Computed values

Crystal, System, Theory, Remark, Result
gas-phase reaction MoO(NEtMe)4 → MoO(NEtMe)3 + NEtMe, -, a collision-limit estimate on r2SCAN-D4//PBE0-D3(BJ), not checked against measurements, log10 of an upper bound on the high-pressure rate constant in s⁻¹ (200 °C) 4.5; log10 of an upper bound on the high-pressure rate constant in s⁻¹ (300 °C) 7.5; log10 of an upper bound on the high-pressure rate constant in s⁻¹ (400 °C) 9.5
amorphous Ta2O5 with 4.7 OH per nm², "bis(tert-butylimido)bis(dimethylamido)molybdenum adsorbed, 1.27 nm² cell", rev-vdW-DF2//r2SCAN+rVV10, "not checked against measurements; a lower, reacted state exists; crowded by its periodic images; one patch of a glass that a learned potential made; the slab has a lower form", molecular adsorption energy (negative if bound) -1.61 eV
gaseous In(MeCp)Me, name: methyl(methylcyclopentadienyl)indium, ωB97X-D3(BJ), -, shortest In-C distance (center to ligand) 2.239 Å; longest In-C distance (center to ligand) 2.654 Å; C-In-MeCp angle 113 degrees
atom of nickel in place of silicon at the coincidence boundary between Si-terminated (111) NiSi₂ and Ta-terminated (0001) TaN of the WC structure type, "7:12 surface-cell coincidence at 10.9° rotation, TaN strained by -1% and -1%, one antisite atom per 0.88 nm²", DFT (PBEsol), "not checked against measurements; an idealized interface, with no sites tried inside the TaN", segregation energy from a substitutional site in bulk NiSi2 (negative if bound) (most stable site) 0.14 eV
"unsaturated bond on a Ga atom bonded to three N atoms, close to the interface of Al₂SiO₅ on GaN(0001)", "0.9 Å into the GaN from interface 1, the Ga face, (0001), of GaN against Al2SiO5, total charge 0, reaction: Ga• + HF → Ga-F + H", r2SCAN+rVV10, one path at one site in one model; the start is hardly a minimum; not checked against measurements, forward barrier 0.02 eV; reaction energy (final less initial state) -0.65 eV
HF/MgO(100) (17.0 molecules nm⁻² adsorbed on the clean surface), "removal of one surface atom as MgF2(g), in-plane supercell area: 1.41 nm2", r2SCAN+rVV10, "not checked against measurements; a rebuilt layer, which a real surface needn't reach; an upper bound", "removal energy (at the easiest site found, with any ligands taken from the surface) 3.90 eV"
tetragonal (P42/nmc) ZrO2 with Te on 12.5% of the cation sites, "stress-free, one quasi-random Zr28Te4O64 cell", DFT (PBEsol), the same calculation in r2SCAN+rVV10 missed its lab check, energy relative to the polar Pca21 phase 56.8 meV per formula unit
cyclo[C(CH₂CH₃)(SiI)CHCHCHCH](ads) → cyclo[C(CH₂CH₃)(Si)CHCHCHCH](ads) + I(ads) over Si-terminated NiSi₂ (111), -, r2SCAN+rVV10//rev-vdW-DF2, the same calculation in rev-vdW-DF2 missed its lab check, activation barrier from the adsorbed reactant 0.20 eV
amorphous In-Ga-Zn oxide (In:Ga:Zn = 2:1:1), "O atom (bonded to 1 In, 1 Ga and 1 Zn; 3.25 Å from the defect) at an O vacancy (charge +2; the missing O was bonded to 1 In, 1 Ga and 1 Zn; nearest metals Ga at 2.1 Å, Zn at 2.1 Å, In at 2.3 Å, In at 3.7 Å and In at 3.8 Å)", r2SCAN meta-GGA, such values missed their lab check; a learned potential made the glass, quadrupole coupling C_Q of ¹⁷O 5.66 MHz; field-gradient asymmetry η 0.39
gas-phase cleavage of the parent ion TiCl₂Br₂⁺ into the fragment ion TiCl₂Br⁺ and atomic Br, -, ωB97M-V//ωB97X-D3(BJ), not checked against measurements, dissociation energy at 0 K 1.49 eV
gas-phase reaction Bi(NiPr2)3 → Bi(NiPr2)2 + NiPr2, -, ωB97M-V//PBE0-D3(BJ), not checked against measurements, bond dissociation enthalpy at 298 K 159.5 kJ/mol; Gibbs energy of reaction at 298 K and 1 bar 89 kJ/mol; Gibbs energy of reaction at 500 K and 1 bar 42 kJ/mol; Gibbs energy of reaction at 700 K and 1 bar -5 kJ/mol
amorphous SiO2 on amorphous InGaZnO4 (model 2), O atom (bonded to 1 Si at 1.60 Å and 1 Zn at 1.91 Å with an angle of 124°; 3.2 Å from the defect's centre; 0.1 Å into the amorphous SiO2 from the interface) at an O vacancy with added 2 F (charge 0; 1.5 Å into the amorphous InGaZnO4 from the interface) in a stack, r2SCAN ΔSCF on HSE06 geometries, atoms' shifts narrowly missed their lab check; one small model of the interface; includes a wider rearrangement of the stack; includes this model's interface dipole, core-level O 1s binding-energy shift (relative to the mean line inside the amorphous InGaZnO4 without the defect) -0.11 eV
amorphous Ga-Zn oxide (Ga:Zn = 5:1), "Ga atom (bonded to 4 O; 2.91 Å from the defect) at interstitial H (charge -1; as a hydroxyl; nearest metals Ga at 2.4 Å, Ga at 2.4 Å, Zn at 2.9 Å, Ga at 2.9 Å and Ga at 3.3 Å)", r2SCAN meta-GGA, "such values missed their lab check; a learned potential made the glass; metals trap two of the electrons, and in HSE06 such forms are almost never as stable as charge +1", quadrupole coupling C_Q of ⁷¹Ga -16.3 MHz; field-gradient asymmetry η 0.40
In₂O₃ (Ia-3) doped on In sites at an atomic ratio Si/(Si + In) = 6.25% (1.9×10²¹ cm⁻³), "periodic supercell, dopant charge state q = 0, site next to 6 O, undoped r2SCAN cell parameters, site point group -3, SOC not included", TASK on r2SCAN geometries, "not checked against measurements; another form is close in energy, and other methods may prefer it", shift on doping of the fourth-lowest level into which the valence band edge splits 0.113 eV; spectral weight of the fourth-lowest level into which the valence band edge splits 22 %
the transition state for diffusion of H into the Al-terminated Al3Ta(110) surface, "the most weakly bound atom of an adsorbed layer of 10.0 H atoms/nm² (7 per cell), with the others left on the surface, between its most stable site up to 2.15 Å deep and that 2.15 to 5 Å deep", rev-vdW-DF2, -, vibrational frequency of H in the fixed host (lower of two modes across the path) 399 cm⁻¹; vibrational frequency of H in the fixed host (higher of two modes across the path) 2038 cm⁻¹
tetragonal (P42/nmc) HfO2 with Te on 6.25% of the cation sites, "stress-free, one quasi-random Hf30Te2O64 cell", DFT (PBEsol), "the same calculation in r2SCAN+rVV10 missed its lab check; the tetragonal cell is distorted, and is tetragonal only on average", energy relative to the polar Pca21 phase 73.7 meV per formula unit
a free-standing (0001) film of 6 cation layers cut from wurtzite (P63mc) AlN, "2×2 cell, with 3 × (OH⁻ added on the positive face and H⁺ added on the negative face) per 33 Å² cell", r2SCAN+rVV10, not checked against measurements, mean cation Bader charge in cation layer 1 (counted from the polarization's positive face) 2.44 e; mean cation Bader charge in cation layer 2 (counted from the polarization's positive face) 2.42 e; mean cation Bader charge in cation layer 3 (counted from the polarization's positive face) 2.41 e; mean cation Bader charge in cation layer 4 (counted from the polarization's positive face) 2.41 e; mean cation Bader charge in cation layer 5 (counted from the polarization's positive face) 2.41 e; mean cation Bader charge in cation layer 6 (counted from the polarization's positive face) 2.41 e
"La-doped, O-deficient tetragonal Hf₀.₅Zr₀.₅O₂ (P42/nmc) with La on 6.25% of cation sites and compensating vacancies on 1.56% of O sites", "lattice-matched to the polar phase's (001) plane under -1% biaxial strain, own minimum-energy orientation, cation disorder from a single Hf₁₅Zr₁₅La₂O₆₃ SQS", r2SCAN+rVV10, "the tetragonal cell is distorted, and is tetragonal only on average", density 8.225 g/cm³; effective polar phonon frequency 186 cm-1
low-density amorphous structure of InGaZnO₄ at 5.53 grams per cubic centimetre, "H atom (neighbours Ga at 1.55 Å (which has 3 O); nearest O at 2.73 and 2.74 Å) at an O vacancy holding one H (charge 0; as H on metal; the missing O was bonded to 2 In and 1 Ga; nearest metals Ga at 1.7 Å, In at 2.6 Å, Ga at 2.9 Å, Zn at 3.2 Å and Ga at 3.5 Å)", LAK on r2SCAN geometries, a learned potential made the glass; it may ionize in a larger cell; this form is never the stable one in HSE06, net s spin on the atom (in its PAW sphere) 0.004 electrons
a-La₂Si₂O₇, "reaction La-O + H2O → La-OH + H-O of one molecule with one La-O bond, attack at La in 8-fold O coordination, breaking a typical 2.64 Å bond to O, which has 1 Si and 3 La nearest neighbors and bond angles of 94°, 98° and 113° with that bond", r2SCAN+rVV10, a learned potential made the glass; other bonds change too; the attacked bond doesn't fully break; a higher saddle may lie on the way, zero-point correction to the transition-state energy (relative to the free gas and the empty glass) 0.10 eV
gaseous BFI, name: fluoroiodoboron, ωB97M-V//ωB97X-D3(BJ), -, change in the cation's energy on relaxing from the neutral's geometry -1.39 eV; change in the anion's energy on relaxing from the neutral's geometry -1.01 eV
a-HfO₂ with a surface OH coverage of 6.7 per nm², "inhibitor layer of pyrrole (bound by pyrrole + OH* → C4H4N* + H2O), 1.19 nm² periodic slab model", rev-vdW-DF2//r2SCAN+rVV10, r2SCAN+rVV10 missed its lab check on layers' densities and losses; one patch of a glass that a learned potential made, reaction energy per added molecule (from 0 to 0.8 per nm²) 0.25 eV; reaction energy per added molecule (from 0.8 to 1.7 per nm²) 0.53 eV; reaction energy per added molecule (from 1.7 to 2.5 per nm²) 0.70 eV
Pt(111) with 3.7×10¹⁴ Cl/cm² on its terrace, "etch step *PtCl3 + *Cl → PtCl4(g) (the Pt is an adatom, and takes Cl from the terrace), in-plane supercell area: 1.07 nm2", r2SCAN+rVV10, its electronic state is in doubt; the open-shell product is less sure, zero-point correction to the reaction energy (to the separated products) -0.02 eV
bulk GaAs (F-43m) in which 3.12% of the gallium sites are occupied by silicon (impurity density 6.9×10²⁰ cm⁻³), "neutral dopants in a periodic supercell, undoped r2SCAN lattice parameters, without SOC", r2SCAN meta-GGA, not checked against measurements, shift of the valence band edge on doping (aligned at the host's cores) -0.059 eV; spectral weight kept by the valence band edge 99 %; share of the valence band edge on Si 0.4 %; shift of the conduction band edge on doping (aligned at the host's cores) -0.108 eV; spectral weight kept by the conduction band edge 91 %; share of the conduction band edge on Si 3.8 %